Calculated properties

YAlCO in P63mc by DFT-r2SCAN -> heat of formation -1.84 eV per atom
Er3Pd4Sn4 in Immm by DFT-PBE -> heat of formation -0.79 eV per atom
tetragonal KNi$_{4}$As$_{3}$ in P4/mmm by DFT-PBEsol -> heat of formation -0.33 eV per atom
monoclinic Sr(HSO$_{4}$)$_{2}$·H$_{2}$O in C2 by r2SCAN+rVV10 -> heat of formation -1.66 eV per atom
KInBr2 in Fm-3m by r2SCAN+rVV10 -> heat of formation -1.31 eV per atom
orthorhombic SbBr$_{4}$Cl in Cmcm by r2SCAN+D4 -> heat of formation -0.50 eV per atom
Ba2Cr4SiAs3 in P4mm by DFT-PBE -> heat of formation -0.40 eV per atom
tetragonal CuGaI$_{4}$ in P-42c by r2SCAN+rVV10 -> heat of formation -0.45 eV per atom
orthorhombic SrMgPd in Pnma by DFT-PBE -> heat of formation -0.55 eV per atom
orthorhombic K$_{2}$BiTaO$_{6}$ in Cmmm by DFT-r2SCAN -> heat of formation -2.06 eV per atom
monoclinic NaNi$_{2}$CoO$_{6}$ in C2/m by r2SCAN+rVV10 -> heat of formation -1.25 eV per atom
NaP in P212121 by DFT-r2SCAN -> heat of formation -0.51 eV per atom
tetragonal Ti$_{5}$Sn$_{2}$Si in I4/mcm by DFT-r2SCAN -> heat of formation -0.56 eV per atom
monoclinic MgVO$_{3}$ in Cc by r2SCAN+U -> heat of formation -2.69 eV per atom
cubic Cs$_{2}$ReCl$_{6}$ in Fm-3m by r2SCAN+rVV10 -> heat of formation -1.72 eV per atom
hexagonal MoBr$_{3}$ in P-62m by r2SCAN+rVV10 -> heat of formation -0.77 eV per atom [observed: MoBr3 (phase not stated): formation enthalpy -284 kJ/mol, or -0.736 eV/atom (298 K)]
orthorhombic Sc$_{2}$AlB$_{2}$ in Cmmm by DFT-r2SCAN -> heat of formation -0.69 eV per atom
orthorhombic Na$_{3}$TlO$_{2}$ in Pnma by DFT-r2SCAN -> heat of formation -1.25 eV per atom
hexagonal LuIrSn in P-62m by DFT-PBE -> heat of formation -0.79 eV per atom
orthorhombic CuHgSeI in Pna2$_{1}$ by r2SCAN+rVV10 -> heat of formation -0.24 eV per atom
rhombohedral KAuF$_{6}$ in R-3 by DFT-r2SCAN -> heat of formation -1.70 eV per atom
monoclinic Sc(SO$_{4}$)Br in C2/c by r2SCAN+rVV10 -> heat of formation -2.19 eV per atom
tetragonal BaZnSb$_{2}$ in P4/nmm by DFT-r2SCAN -> heat of formation -0.75 eV per atom
cubic Ti$_{4}$MoAl$_{3}$ in Im-3m by DFT-PBE -> heat of formation -0.32 eV per atom